ZnBe2Te3 [Imm2] by r2SCAN+rVV10 => magnetic moment 0.00 μB per atom
SbS2 [C2/m] by r2SCAN's bands fitted to HSE06's (with spin-orbit coupling) => energy gap Eg of the band structure used, at the HSE06+SOC level 1.69 eV
PbIn8O8 [Fm-3m], (110) surface by r2SCAN => work function Φ 4.59 eV
Cu2CdO4 [P2/c, #13] by r2SCAN+rVV10 => D_calc 5.99 g/cm3, ΔE vs. competing phases 124 meV/atom, E_coh 3.80 eV atom⁻¹
trifluorosulfonium tetrafluoroborate [P6_3mc, #186] by r2SCAN+D3 => calculated E_gap 6.36 eV
Li5CaLaTe2 [P4/nmm, #129] by r2SCAN => formation energy -0.76 eV atom⁻¹
ordered Mg0.5Zn0.5S [P-4m2, #115], temperature: 300 by HSE06 => lattice thermal cond. κ_latt ∥ c (T = 300 K, HSE06, Boltzmann eq.) 14.97 W/m-K
bismuth sulfide [C2/m, #12] by an optimally tuned hybrid with spin-orbit coupling => calculated E_gap 1.24 eV; vs measured: Bi2S3 (phase not stated): band gap 1.3 eV (direct, approximate)